Computed values

r2SCAN with HSE06 band edges gives N on the O site (N_O) in ZnLa2BaO5 (#140) (site 16l at 0.15 0.65 0.37, in the growth that favours it most) a formation energy with Fermi level in mid gap of 1.97 eV.
DFT-r2SCAN predicts that the (001) ordered ZnSn0.5Si0.5As2 surface (#82) (terminated by half a plane of As, with ZnSn beneath, from the bulk band edges) has an electron affinity of 4.2 eV.
r2SCAN with HSE06 band edges gives the Zn vacancy (V_Zn) in ZnAs2 (#96) (in the growth that favours it most) (remark: further charges may be stable) a formation energy with Fermi level in mid gap of 1.43 eV.
r2SCAN+rVV10 with HSE06 band edges gives Ni on the Al site (Ni_Al) in AlAuSe2 (#72) (in the growth that favours it most) a formation energy with Fermi level in mid gap of 0.14 eV.
r2SCAN with HSE06 band edges gives Mg on the Cd site (Mg_Cd) in CdCN2 (#166) (in equilibrium with the phases into which the crystal would decompose) (remark: further charges may be stable) a formation energy with Fermi level in mid gap of 0.00 eV.
DD-RSH-CAM predicts that interstitial Cu (Cu_i) in trigonal Se has a transition level above valence band (+1/0) of 1.16 eV, a transition level below conduction band (+1/0) of 0.46 eV, a transition level above valence band (0/-1) of 1.33 eV, a transition level below conduction band (0/-1) of 0.29 eV, a transition level above valence band (-1/-2) of 1.58 eV and a transition level below conduction band (-1/-2) of 0.05 eV.
r2SCAN+rVV10 with HSE06 band edges predicts that an In-on-Ag antisite defect (In_Ag) in chalcopyrite InAgTe2 (remark: further charges may be stable) has a transition level above valence band (+2/0) of 0.81 eV and a transition level below conduction band (+2/0) of 0.18 eV.
r2SCAN with HSE06 band edges predicts that Ca on Ti's site in Ca4TiN4 (P-1) (remark: further charges may be stable) has an emission width at 300 K (electron capture at charge -1) of 0.39 eV.
DFT-HSE06 gives BeSb2F12 (P1) a theoretical layer band gap of 7.22 eV.
DFT-r2SCAN predicts that the (100) surface of Ti5Se4 (I4/m) (ending in Se over Ti) has a work function of 3.6 eV.
r2SCAN with HSE06 band edges gives N on the O site (N_O) in W2Ag2O7 (#2) (site 2i at 0.11 0.14 1.0) a transition level above valence band (0/-1) of 0.97 eV and a transition level below conduction band (0/-1) of 1.88 eV.
DFT-r2SCAN predicts that a dilute Sb solute in Co2Ge (Pnma) (remark: it replaces Ge; with a chemical potential of -0.21 eV for the replaced atom) has a heat of solution from its element of 0.72 eV.
RPA+ on HSE06's orbitals predicts that Co_i migration in Ge (singly positive, unpaired electrons: 2) (remark: The search reached its limit of time before it had tried every likely hop, so a lower path is likelier than usual; The program warned of gap_may_close) has a migration barrier (in all three dimensions) of 0.41 eV.
DFT-HSE06 gives a complex of B on the Si site and interstitial O (B_Si–O_i) in 4H-SiC (remark: B_Si–O_i can rearrange into a lower defect; shallow levels aren't counted) a lowest stable charge of -1 e.
DFT-HSE06 predicts that the (110) ordered AgAlTe0.5S1.5 surface (#5) (Ag-terminated, with S beneath, from the bulk band edges) has an electron affinity of 3.8 eV.
DFT-r2SCAN gives the (310) W3TiN4 surface (#221) (W2N2-terminated, with TiWN2 beneath) a work function of 4.3 eV.